ZrNbTaHfO8 (space group Cmm2) (+1% [100] uniaxial strain) was studied in r2SCAN meta-GGA (remark: doubtful), where its electronic density of states near the Fermi level (within about 0.4 eV) equals 0.489 states/eV per atom. Ta5ZrC6 (space group C2/m) was studied in r2SCAN meta-GGA, where its electronic density of states near the Fermi level (within about 0.4 eV) equals 0.291 states/eV per atom.